formula & symmetry & case & method & remark & result \\
\hline
monoclinic B₂CaPdPt₆Sr₂ & C2/m & Al substitutional on Pt, 1 out of 18 & r2SCAN+D3(BJ)-ATM & - & electronic DOS in a window of about ±0.4 eV centered on the Fermi energy 0.294 states/eV per atom \\
tetragonal Co₃FeIr₄ & I4/mmm & neutral Fe-on-Ir antisite, cell size N_atoms = 32 & HSE06 & doubtful: the cells may be in different spin or electronic states, so their differences needn't come from the stated change & electronic DOS in a window of about ±0.4 eV centered on the Fermi energy 0.493 states/eV per atom; spin polarization around the Fermi energy -15.11 %; total spin moment per cell 54.72 Bohr magnetons \\
orthorhombic CdTe₃Zn₂ & Imm2 & - & r2SCAN & - & hole effective mass mh* harmonically averaged over directions 0.252 m0 \\
tetragonal La₂O₂Pd & I4/mmm & Gd substitutional on La, 1 out of 10 & SevenNet-0 (machine-learned potential) & - & substitutional energy -0.4 eV \\
tetragonal InMn₃Pd₄ & I4/mmm & Ga substitutional on In, 1 out of 4 & r2SCAN & - & substitutional energy -0.1 eV \\
orthorhombic Cd₃Hg₂SeTe₄ (1 0 0) surface & Imm2 & 4.6-Å-thick slab & HSE06 & - & mean nearest-neighbor separation 2.712 Å; geometric slab thickness excluding atomic radii 3.027 Å; shortest interatomic distance 2.582 Å \\
RuCuZn2 & R-3m & (11-20) surface, 13.4 Å film & optPBE-vdW & doubtful: it includes the strain energy of another functional's geometry & surface energy γ 1.6 J m-2 \\
tetragonal Al₅Mn₂V & I4/mmm & - & PBEsol & - & electronic DOS in a window of about ±0.2 eV centered on the Fermi energy 0.441 states/eV per atom; spin polarization around the Fermi energy -42.48 %; Voigt–Reuss–Hill shear modulus 91.78 GPa; Hill Young's modulus EH 224.9 GPa; elastic stiffness constant C11 227.5 GPa; elastic stiffness constant C12 101.3 GPa \\
tetragonal GeN₄SiZn₂ & I4̄2m & neutral Si-on-Ge antisite, cell size N_atoms = 40 & HSE06 & - & average outward displacement of the defect's nearest neighbors -0.100 Å; maximum host-atom displacement Δr_max 0.100 Å \\
Cd2V2O7 & C2/m & - & HSE06 & - & incompressibility 92 GPa \\
trigonal As₂C₂Nb₃Ti & P3m1 & Ag substitutional on Ti, 1 out of 4 & HSE06 & - & electronic DOS in a window of about ±0.4 eV centered on the Fermi energy 0.254 states/eV per atom \\
monoclinic CaLaSr₂Te₄ & P2/m & - & r2SCAN & - & incompressibility 41 GPa \\
triclinic As₃BGa₃N & P1 & neutral Ga-on-As antisite (next to 4 Ga), cell size N_atoms = 32 & LDA & - & electronic DOS in a window of about ±0.4 eV centered on the Fermi energy 0.147 states/eV per atom \\
tetragonal AuCuIn₂Te₄ & I4̄ & - & PET-OMat-S+D3(BJ) (machine-learned potential) & - & elastic stiffness constant C44 20.79 GPa; polycrystalline Poisson's ratio ν (Hill average) 0.364 \\
CrAl & Fd-3m & - & mBEEF & - & calculated largest energy gap near the Fermi level 0.387 eV; calculated occupied-unoccupied gap 0.387 eV \\
orthorhombic ordered Sn₀.₃₇₅Ge₀.₂₅Si₀.₃₇₅ & Pmm2 & neutral Si-on-Sn antisite (site 2 of 3), 32-atom supercell, referenced to the pure elements & BEEF-vdW & - & E_f 0.0 eV \\